Computed values

Q: What does DFT-r2SCAN give for a (100) thin film of ScFeSi (thickness ≈ 10 Å, indices referred to the ordered cell)?
A: The magnetic moment is 0.63 μB per atom.

Q: What does DFT-r2SCAN give for Bi substituting for Sn in TiSn3S7Se (R3m) (1 in 6)?
A: The a is 7.499 Å, the unit-cell parameter c is 17.55 Å, the avg. dopant–NN distance (6 neighbors) is 2.737 Å and the ΔV_atom/V_atom is 2.147 %.

Q: What does HSE12 give for the (101) surface of Sc2HfRu3 (P4/mmm) (6.0 Å film) (remark: doubtful: it includes the strain energy of another functional's geometry)?
A: The E_surf is 2.53 J/m2.

Q: What does SevenNet-0 (machine-learned potential) give for TaNb6 (I4/mmm) (remark: without LO-TO splitting)?
A: The highest Γ-point phonon frequency is 147 cm^-1.